Simulation summary

compound; symmetry; system; functional; remark; highest optical phonon frequency at Γ [1/cm]
Pb3Cd3S2Se4; No. 164; -; PET-OMat-S (machine-learned potential); without LO-TO splitting; 228
C3F6; No. 2; at 2 GPa; r2SCAN+D3(BJ); without LO-TO splitting; 1824
Sn7Ge4Pb; P3m1; -; PET-OMat-S (machine-learned potential); without LO-TO splitting; 209
Mg4GeTeSe4; I4/m; -; PET-OMat-S (machine-learned potential); without LO-TO splitting; 231
Pb2BeCd3Se6; P3m1; -; PET-MAD-S 1.6 (machine-learned potential); without LO-TO splitting; 469
C20H12N4S4; No. 15; at 1 GPa; rVV10; without LO-TO splitting; 3179
BaPb2P2O8; No. 160; -; SevenNet-l3i5+D3(BJ) (machine-learned potential); without LO-TO splitting; 1039
Hg3SeTe2; No. 119; at 6 GPa; PET-OMat-S (machine-learned potential); without LO-TO splitting; 171